AlN, complex formed by B incorporated on the Al sublattice and Ga incorporated on the Al sublattice, q = +1, S = 1/2, approximately C1 symmetry by PBEsol on HSE06 geometries -> net unpaired spin on all aluminum atoms combined 0.03 electrons, net unpaired spin on all boron atoms combined 0.00 electrons, net unpaired spin on all gallium atoms combined 0.00 electrons, net unpaired spin on all nitrogen atoms combined 0.97 electrons
α-Al2O3 [R-3c], interstitial Co, charge +2, spin 3/2, about Ci symmetry by HSE06 -> net unpaired spin on all aluminum atoms combined -0.01 electrons, net unpaired spin on all cobalt atoms combined 2.61 electrons, net unpaired spin on all oxygen atoms combined 0.40 electrons
beta-Ga2O3 [C2/m], complex formed by Al incorporated on the Ga sublattice and Zn incorporated on the Ga sublattice, charge state 0, total spin 1/2, Ga sites with CN = 4 (avg. Ga–O 1.84 Å) and CN = 6 (avg. 2.00 Å), point group ≈ C1 by r2SCAN on HSE06 geometries -> net unpaired spin on all aluminum atoms combined -0.01 electrons, net unpaired spin on all gallium atoms combined -0.02 electrons, net unpaired spin on all oxygen atoms combined 1.01 electrons, net unpaired spin on all zinc atoms combined 0.01 electrons
HfZrO4 [Pc], complex formed by Al incorporated on the Zr sublattice and a H interstitial, polar orthorhombic, layer-by-layer Hf/Zr ordering on (001), defect charge -1, total spin 1/2, defect point group ≈ C1 by PBEsol on HSE06 geometries (remark: this charge is never the stable one) -> net unpaired spin on all aluminum atoms combined 0.00 electrons, net unpaired spin on all hydrogen atoms combined 0.01 electrons, net unpaired spin on all hafnium atoms combined 0.18 electrons, net unpaired spin on all oxygen atoms combined 0.32 electrons, net unpaired spin on all zirconium atoms combined 0.49 electrons